{"compound": "KSbO2", "space_group": "Pbcm", "method": "HSE06 hybrid DFT", "calculated smallest valence-to-conduction band separation at the same k-point [eV]": 3.75}
{"compound": "PtSn3Se4S4", "space_group": "#164", "method": "HSE06 hybrid DFT", "calculated smallest valence-to-conduction band separation at the same k-point [eV]": 1.53}